At the r2SCAN level, Sr4NiRh2C5 (space group C2/m, #12) shows a principal component of the electric field gradient at the nickel site of -4.59 ×10²¹ V/m², an asymmetry parameter η of the Ni EFG tensor of 0.64, an unsigned quadrupole coupling constant (QCC) of Ni of 18.0 MHz, a highest-frequency Ni NQR line of 9.60 MHz, a principal component of the electric field gradient at the rhodium site of -19.7 ×10²¹ V/m² and an asymmetry parameter η of the Rh EFG tensor of 0.47.
At the r2SCAN level, Hf2Ni2InSb (space group I-42d, #122) shows a principal component of the electric field gradient at the antimony site of 2.46 ×10²¹ V/m², an asymmetry parameter η of the Sb EFG tensor of 0.00, an unsigned quadrupole coupling constant (QCC) of Sb of 32.3 MHz and a highest-frequency Sb NQR line of 9.68 MHz.
According to r2SCAN+rVV10, Rb6I2Cl3 (space group C2/m, #12) has a principal component of the electric field gradient at the iodine site of 2.87 ×10²¹ V/m², an asymmetry parameter η of the I EFG tensor of 0.00, an unsigned quadrupole coupling constant (QCC) of I of 47.7 MHz and a highest-frequency I NQR line of 14.3 MHz.
According to r2SCAN, Pd8GeBi2 (space group C2/m, #12) has a principal component of the electric field gradient at the germanium site of -4.68 ×10²¹ V/m², an asymmetry parameter η of the Ge EFG tensor of 0.80, an unsigned quadrupole coupling constant (QCC) of Ge of 22.2 MHz, a highest-frequency Ge NQR line of 3.49 MHz, a principal component of the electric field gradient at the bismuth site of -9.35 ×10²¹ V/m² and an asymmetry parameter η of the Bi EFG tensor of 0.92.
At the r2SCAN level, Fr2PdF4 (space group P4/mmm, #123) shows a principal component of the electric field gradient at the francium site of 17.4 ×10²¹ V/m², an asymmetry parameter η of the Fr EFG tensor of 0.35, a principal component of the electric field gradient at the fluorine site of 14.7 ×10²¹ V/m² and an asymmetry parameter η of the F EFG tensor of 0.07.
According to r2SCAN+U+rVV10, MnHBr4 (space group P-1, #2) has a principal component of the electric field gradient at the manganese site of 0.28 ×10²¹ V/m², an asymmetry parameter η of the Mn EFG tensor of 0.42, an unsigned quadrupole coupling constant (QCC) of Mn of 2.26 MHz, a highest-frequency Mn NQR line of 0.656 MHz, a principal component of the electric field gradient at the hydrogen site of 1.22 ×10²¹ V/m² and an asymmetry parameter η of the H EFG tensor of 0.01.
According to r2SCAN, Bi2RuO5 (space group P2_1/c, #14) has a principal component of the electric field gradient at the ruthenium site of 15.1 ×10²¹ V/m², an asymmetry parameter η of the Ru EFG tensor of 0.38, an unsigned quadrupole coupling constant (QCC) of Ru of 168 MHz and a highest-frequency Ru NQR line of 49.0 MHz.
At the r2SCAN+rVV10 level, CsRaP (space group Pnma) shows a principal component of the electric field gradient at the phosphorus site of 0.60 ×10²¹ V/m² and an asymmetry parameter η of the P EFG tensor of 0.10.